Calculated properties

| formula | symmetry | system | theory | result |
|---|---|---|---|---|
| Ba6PdN | C2/m | - | GGA-PBEsol | enthalpy of formation -0.30 eV per atom |
| CsIrO4Rb2 | I-4m2 | sulfur incorporated on the oxygen sublattice (SO), 1 out of 16 | HLE16 | net spin magnetic moment per cell 7.996 μ_B; maximum atom-resolved spin moment 0.892 μ_B |